Computed values

At the r²SCAN+U shifted to the HSE06 gap level, Cs₂V₂O₉P₂ in No. 2 shows a refractive index at 589 nm for light polarized at 35° to a of 1.64, a refractive index n for 589 nm light polarised at 51° to the c axis of 1.67 and a principal refractive index at 589 nm (24° from b) of 1.74.
According to r²SCAN+U, W₄MgO₁₂ in No. 1 has a crystal density of 7.63 g cm⁻³.